Calculated properties

| compound | space group | functional | cell volume per atom [Å3/atom] |
|---|---|---|---|
| trigonal KNaCu₂Te₂ | P3̄m1 | HSE06 hybrid DFT | 26.6 |